Computed values

We ran DFT (PBEsol) on a neutral vacant Hf site (VHf) in tetragonal hafnium(IV) carbide (I4/mmm) (under +0.5% of biaxial strain in the (001) plane, 32-atom cell) and found that its density of states within about 0.4 eV of the Fermi level is 0.249 states/eV per atom.